Simulation summary

r²SCAN+rVV10 run on Pm-3m FeCo(110) on F-43m BAs(110) (remark: this method failed a lab check: work of separation) finished: ideal work of separation = 2.86 J m⁻²
r²SCAN+rVV10 with HSE06 band edges run on Pd(111)/baddeleyite-type HfO2(−111) finished: electron barrier height = 2.63 eV